DFT results

Compound & Case & Theory & Remark & Ionization potential [eV] \\
\hline
GeSb$_{2}$Te$_{4}$ & 2D sheet, bilayer, one layer rotated by 180°, Te directly above Sb & TPSS & doubtful & 4.17 \\
In2SeS & sheet, two layers, turned 180°, Se over In & LDA & doubtful & 6.24 \\
SnS2 & sheet, two layers, turned 180°, S over S & HSE06+D3(BJ) & - & 7.33 \\
HfSSe & 2D sheet & PBEsol & - & 5.70 \\
SnZnSe$_{2}$ & 2D sheet, double layer, interlayer rotation 180°, Se–Se eclipsed across the interface & LDA & doubtful & 6.57 \\
SbGaSe$_{2}$S & 2D sheet, 2L, parallel, top-layer Se over bottom-layer S & PBE+D3 & doubtful & 5.33 \\
MoSe$_{2}$ & 2D sheet, bilayer, one layer rotated by 180°, Se directly above Mo & HSE06@PBE & - & 5.22 \\
MoTe$_{2}$ & 2D sheet, bilayer, one layer rotated by 180°, Te directly above Mo & r²SCAN+rVV10 & - & 4.88 \\
InS & 2D sheet, bilayer, 0° twist, S atop S & PBE+D3 & - & 6.20 \\
Al$_{2}$SeS & 2D sheet & LDA & - & 5.98 \\
Hf$_{2}$N$_{2}$IBr & 2D sheet, 2L, parallel, top-layer I over bottom-layer Hf & AM05 & doubtful & 5.26 \\
MoS$_{2}$ & 2D sheet, bilayer, 0° twist, S atop S & LDA & - & 5.92 \\
ZrS$_{2}$ & 2D sheet, bilayer, 180° twist, S above subsurface S & optB88-vdW & - & 6.81 \\
WSeTe & 2D sheet & vdW-DF-cx & doubtful & 4.71 \\
Sb$_{2}$SeTe$_{2}$ & 2D sheet, bilayer, 0° twist, Te atop Te & PBE+D3 & doubtful & 5.26 \\
ZrAsBr & 2D sheet, double layer, interlayer rotation 180°, As–As eclipsed across the interface & HSE06@PBE & doubtful & 4.72 \\
Bi$_{2}$Se$_{2}$Te & 2D sheet, bilayer, one layer rotated by 180°, Se directly above Bi & PBE+D3(BJ) & - & 5.50 \\
BiInSeTe2 & sheet, two layers, turned 180°, Te over Se & PBE+D3(BJ) & doubtful & 5.44 \\
Ga$_{2}$SeS & 2D sheet, 2L, parallel, top-layer S over bottom-layer Ga & PBE+D3+SOC & doubtful & 5.44 \\
PtS$_{2}$ & 2D sheet & r²SCAN+D3(BJ)+SOC & - & 6.58 \\
Sb$_{2}$Se$_{2}$Te & 2D sheet, double layer, interlayer rotation 180°, Se–Se eclipsed across the interface & HSE06 & - & 5.65 \\
GeSc$_{2}$Se$_{2}$Te$_{2}$ & 2D sheet, bilayer, one layer rotated by 180°, Se directly above Te & rev-vdW-DF2 & doubtful & 5.39 \\
CoCl$_{2}$ & 2D sheet, bilayer, parallel stacking, Cl above subsurface Cl & PBEsol & - & 5.74 \\
WS2 & sheet, two layers, turned 180°, S over S & HSE06 & - & 6.06 \\